Calculated properties

Within DFT-PBEsol, Mo2Ag3Co3 [Amm2] is found to have a magnetic moment per atom of 0.02 μB/atom. orthorhombic GdCoPbSi$_{2}$ [Ama2, no. 40] was studied in DFT-r2SCAN, where its magnetic moment per atom equals 1.40 μB/atom. tetragonal HfCo$_{2}$Ni$_{2}$In$_{3}$ [P$\bar{4}$m2, no. 115] was studied in DFT-r2SCAN, where its magnetic moment per atom equals 0.40 μB/atom. Within DFT-PBEsol, orthorhombic NiGaF$_{5}$ [Immm, no. 71] is found to have a magnetic moment per atom of 0.29 μB/atom. Fe5PbAl4 [P4/mmm] was studied in DFT (LDA), where its magnetic moment per atom equals 0.57 μB/atom. ludlockite PbFe$_{4}$As$_{10}$O$_{22}$ (-1% biaxial strain in the (001) plane) was studied in r²SCAN+rVV10 (remark: not the ground state), where its magnetic moment per atom equals 0.54 μB/atom. Li2InNiF8 [Cmmm] was studied in r²SCAN+rVV10, where its magnetic moment per atom equals 0.08 μB/atom. Within DFT-PBEsol, Hf4V5 [I4/mmm] is found to have a magnetic moment per atom of 0.05 μB/atom.